The (001) surface plane of Ti₃Nb₂ (I4/mmm) (7.3 Å film) was studied in r²SCAN+D3(BJ), where its DOS within ~0.2 eV of E_F equals 1.993 states/eV per atom.
A (010)-oriented film of IrCo (about 8 Å thick ({0001} on the underlying hexagonal axes)) was studied in r²SCAN, where its DOS within ~0.2 eV of E_F equals 1.182 states/eV per atom, its spin polarization ratio near the Fermi energy equals -9.55 % and its maximum site-projected spin moment equals 2.022 μ_B.
The (100) surface plane of TbRh₂B₂C (I4/mmm) (5.6 Å film) was studied in PBEsol, where its DOS within ~0.2 eV of E_F equals 1.420 states/eV per atom, its spin polarization ratio near the Fermi energy equals -73.03 % and its maximum site-projected spin moment equals 5.869 μ_B.
Within LDA, the (112̄0) surface plane of BaMgAgGa (R3m) (4.7 Å film) is found to have a DOS within ~0.2 eV of E_F of 0.621 states/eV per atom.
A (111)-oriented film of TaH₂ (about 10 Å thick) was studied in MS-B86bl (remark: doubtful: the average over energy may be far from the value at the Fermi level itself, and can even change the other way), where its DOS within ~0.2 eV of E_F equals 0.446 states/eV per atom.
The (010) surface plane of GaAlAsSb (Cm) (5.3 Å film) was studied in PBEsol, where its DOS within ~0.2 eV of E_F equals 0.337 states/eV per atom.
Within LDA, TiRuCoAl (F4̄3m) (remark: doubtful) is found to have a DOS within ~0.2 eV of E_F of 0.097 states/eV per atom.
The (010) surface plane of VWMo₂Si₈ (Cmm2) (11.7 Å film) was studied in LDA, where its DOS within ~0.2 eV of E_F equals 0.539 states/eV per atom.
Within PBEsol, the (001) surface of SrMgGe3 (Cmcm) (8.1 Å film) is found to have a DOS within ~0.2 eV of E_F of 0.322 states/eV per atom.
A (100)-oriented film of CaNiCN (about 9 Å thick (on the ordered crystal's own axes), with Sr for the outermost Ca) was studied in r²SCAN, where its DOS within ~0.2 eV of E_F equals 0.458 states/eV per atom.
The (110) surface plane of InGaBi₂ (C2/m) (4.3 Å film) was studied in r²SCAN, where its DOS within ~0.2 eV of E_F equals 0.258 states/eV per atom.
Within HSE06, the (110) surface of Pt5PdCu4 (P4/mmm) (5.8 Å film) (remark: doubtful) is found to have a DOS within ~0.2 eV of E_F of 0.576 states/eV per atom.